[r2SCAN+SOC] orthorhombic AgInHfS₄ (Imma, #74), conduction-band electrons (remark: The undoped crystal's own electrons and holes change the coefficient by 10 μV/K or more up to 10¹⁸ per cm³ at 900 K, and the second set's often at heavier doping and lower temperature too. Those values hang on the gap, and on giving electrons and holes the same relaxation time. r2SCAN usually makes a gap too narrow. HSE06 gives these bands a gap of 1.55 eV): thermoelectric power at 900 K and a carrier density of 1e+18 cm⁻³ = -510 μV K⁻¹, thermoelectric power at 900 K and a carrier density of 1e+19 cm⁻³ = -350 μV K⁻¹, thermoelectric power at 900 K and a carrier density of 1e+20 cm⁻³ = -181 μV K⁻¹, thermoelectric power at 900 K and a carrier density of 1e+21 cm⁻³ = -100 μV K⁻¹